Simulation summary

With r2SCAN+rVV10, we obtain for Sr3P2S8 (space group R-3c) a B/G of 3.10, a longitudinal sound velocity of 3.98 km/s, a speed of sound (transverse waves) of 1.89 km/s, a Debye-averaged speed of sound of 2.12 km/s, a θ_D of 214 K and a minimum lattice thermal conductivity of 0.49 W m⁻¹ K⁻¹.
With DFT (r2SCAN), we obtain for Mo2InTlO8 (space group Pnma) an electron band mass of 3.90 m_0.
With DFT (r2SCAN), we obtain for PdZrHfMg (space group P4mm) a cell volume per atom of 19.9 Å^3/atom.
With DFT (r2SCAN), we obtain for Ni2ScLaSi2 (space group P-3m1) an absorption cross section per particle volume (C_abs/V) for a small sphere immersed in water, 400 to 700 nm of 15 μm²/μm³ and an absorption cross section per particle volume (C_abs/V) for a small sphere immersed in water, 700 to 1350 nm of 7.3 μm²/μm³.
Calculations on MnMgSc2 (space group P4/mmm) with DFT (r2SCAN) yield a N_3d(E_F) of Sc in states/(eV·Sc atom) of 1.09 and a N_3d(E_F) of Mn in states/(eV·Mn atom) of 0.67.
Calculations on La8AuIn2 (space group C2/m) with DFT (r2SCAN) yield an occupation n_5d per La atom of 2.3, an occupied La 5d band centre relative to E_F of -1.26 eV, an occupation n_4f per La atom of 0.1, an occupied La 4f band centre relative to E_F of -0.88 eV, an occupation n_5d per Au atom of 9.5 and an occupied Au 5d band centre relative to E_F of -5.12 eV.
With DFT (r2SCAN), we obtain for CuTa4P (space group P4/mcc) a cell volume per atom of 15.6 Å^3/atom.
Calculations on AgCo2Sc6 (space group Immm) with DFT (r2SCAN) yield a net spin moment of 0.00 μB per atom.
Measurements on Bi2Pu (phase not stated) find a formation enthalpy of -126 kJ/mol, or -0.4353 eV/atom (298 K). Calculations on Bi2Pu (space group Cmcm) with r2SCAN+rVV10 yield a formation enthalpy of -0.56 eV atom⁻¹.
Calculations on ZnEuOSe (space group P63mc) with hybrid DFT (HSE06) yield a calculated band-gap energy of 1.03 eV.
With r2SCAN+rVV10, we obtain for Y4GeSb2As (space group P2/m) a size of the As NMR quadrupolar coupling C_Q of 4.45 MHz and a highest NQR transition frequency for As of 2.41 MHz.
With hybrid DFT (HSE06), we obtain for TlAs2O6 (space group P-31m) a calculated smallest valence-to-conduction band separation at the same k-point of 2.58 eV, a calculated E_g^SOC of 2.17 eV and a calculated lowest direct energy gap with spin–orbit effects of 2.58 eV.
Calculations on Al3FeY3Ge2 (space group P-62m) with DFT (r2SCAN) yield a bulk modulus of 90 GPa.
With DFT (r2SCAN), we obtain for IrMn2Ti3 (space group P4/mmm) a reflectivity for light of wavelength 450 nm of 54 %, a reflectivity for light of wavelength 550 nm of 54 %, a reflectivity for light of wavelength 633 nm of 57 % and a reflectivity for light of wavelength 650 nm of 57 %.
With hybrid DFT (HSE06), we obtain for VLiNa2F6 (space group P21/c) a largest magnitude of the magnetisation integrated over one V-centred atomic sphere of 1.54 μ_B.
Calculations on Rh4La3As4 (space group Immm) with DFT (r2SCAN) yield a mean Bader charge on lanthanum atoms of 1.59 e, a mean Bader charge on rhodium atoms of -0.59 e and a mean Bader charge on arsenic atoms of -0.60 e.